crystal, space group, case, theory, ionization potential [eV]
LiNb₃O₈ (lithium triniobate), "P2₁/c, #14", (001) surface, r2SCAN, 8.8
O₁₂Sb₄Sn (100), "Pbcn, #60", -, r2SCAN, 8.4
SiSe (silicon monoselenide), "Cmcm, #63", (010) surface, r2SCAN+D4, 4.6
NaAsTe2, R-3m, (10-14) surface, r2SCAN+rVV10, 4.8
Au₂F₈Ge (01-1), "P-1, #2", -, r2SCAN+rVV10, 9.1
CBr₃F (fluorotribromomethane), "Pnma, #62", (210) surface, r2SCAN+rVV10, 7.2
BaS₃Sn₂ (10-1), "P2₁/m, #11", -, r2SCAN+rVV10, 3.9
pyrite-type magnesium ditelluride (100), -, -, r2SCAN, 5.3
CdGa₄P₄S (11-20), "R3m, #160", -, r2SCAN, 5.6
SSb₃Te₂ (0001), "P-3m1, #164", -, r2SCAN+rVV10, 4.5
AsInSe (100), "Pbam, #55", -, r2SCAN, 5.6
Pb₆S₅ (131), "C2/m, #12", -, r2SCAN+rVV10, 3.7
dolomite-type SrSn(BO3)2, R-3, (10-14) surface, r2SCAN, 6.4
chalcopyrite MgP₂Sn (110), -, -, r2SCAN, 5.7
Ca4Bi2O, I4/mmm, (001) surface, r2SCAN, 3.7
1T-iron dichloride (0001), -, -, r2SCAN+rVV10, 5.6